Compound	Case	Functional	Remark	Energy of reaction per attached molecule starting from the unfunctionalised substrate and the gas (negative if downhill) [eV]	Work function Φ of the uncoated substrate [eV]
adsorbate-free Pt(111) surface	ordered monolayer of the phosphonic acid C12H24F3O3P (R-PO(OH)2 → RPO3H* + ½ H2, R = 12,12,12-trifluorododecyl), packing density 3.75 molecules/nm², 1 per supercell	r2SCAN+rVV10 on rev-vdW-DF2 geometries	not checked against measurements	-2.01	5.84